r²SCAN+rVV10 gives the reaction O-[C3H9Si]* + HfCpCl3 → O-Hf(C5H5)Cl2* + [C3H9Si]Cl (HfCpCl3 = trichloro(cyclopentadienyl)hafnium) at a full inhibitor layer of (dimethylamino)trimethylsilane (bound by SiMe3(NMe2) + H* → SiC3H9* + C2H7N; 2.8 per nm²) on amorphous SiO2 with 4.1 OH/nm² (supercell area of 1.45 nm²) (remark: one patch of a glass that a learned potential made; the slab has a lower form) a Bader charge of the reacting O atom at the transition state of -1.54 e, a Bader charge of the reacting Si atom at the transition state of 2.82 e, a Bader charge of the reacting Hf atom at the transition state of 2.40 e and a Bader charge of the reacting Cl atom at the transition state of -0.68 e.
r²SCAN+rVV10 gives the reaction O-H* + MoO2Cl2 → O-MoO2Cl* + HCl at a full inhibitor layer of methanethiol (bound by MeSH + OH* → CH3S* + H2O; 4.5 per nm²) on amorphous Al2O3 with 7.2 OH/nm² (supercell area of 1.11 nm²) (remark: one patch of a glass that a learned potential made; the slab has a lower form) a Bader charge of the reacting O atom at the transition state of -1.30 e, a Bader charge of the reacting H atom at the transition state of 0.56 e, a Bader charge of the reacting Mo atom at the transition state of 2.54 e and a Bader charge of the reacting Cl atom at the transition state of -0.62 e.